DFT results

* La32Ni24Rh8H (space group Fmm2), no spin: DFT-r2SCAN formation energy from the elements -0.40 eV per atom